Calculated properties

rev-vdW-DF2 run on intermetallic Au5Ag2 (space group C2/c, no. 15), (001) slab, d_slab = 7.5 Å (remark: doubtful: it includes the strain energy of another functional's geometry) finished: surface energy = 1.3 J/m²
HSE12s run on lithium titanium nitride (Li2TiN2) (space group P-3m1, no. 164), (11-20) slab, d_slab = 7.6 Å finished: ionization potential = 4.3 eV
HISS run on sodium tantalum nitride (NaTaN2) (space group I-42d, no. 122), (110) slab, d_slab = 15.0 Å finished: calculated smallest direct gap = 2.579 eV
AM05 run on In5GaSb6 (space group P2), neutral In vacancy (site 3 of 3), 24-atom cell finished: calculated gap between filled and empty levels = 0.000 eV
LDA run on intermetallic WMo (space group R3, no. 146) finished: density of states within about 0.4 eV of the Fermi level = 0.559 states/eV per atom
r2SCAN+rVV10 run on lanthanum indium antimonide (La10In3Sb3) (space group P-62m, no. 189), neutral In-on-La antisite (14-fold site), 32-atom supercell, referenced to the pure elements finished: formation energy = 0.6 eV
LDA run on magnesium yttrium nickel silicide (MgYNi2Si2) (space group P-3m1, no. 164) (remark: doubtful: it includes the strain energy of another functional's geometry) finished: formation energy = -0.7 eV per atom
HISS+SOC run on YScTe3 (space group P21/m), (010) surface, 8.4 Å film finished: ionization potential = 6.3 eV
r2SCAN run on intermetallic WFePt2 (space group P4/mmm, no. 123), (110) slab, d_slab = 3.8 Å finished: net magnetic moment = 0.9 μB per atom
r2SCAN+D3(BJ) run on In1 S6 Sb3 (space group P2_1/m, no. 11), free-standing 2D crystal, 1L nanosheet finished: mean electron effective mass = 0.40 electron masses
MACE-MPA-0 (machine-learned potential) run on intermetallic Cr3Fe (space group R-3m, no. 166) finished: formation energy = 0.1 eV per atom
LDA run on intermetallic BaSrIrGa (space group R3m, no. 160), (11-20) slab, d_slab = 8.7 Å finished: density of states within about 0.2 eV of the Fermi level = 0.725 states/eV per atom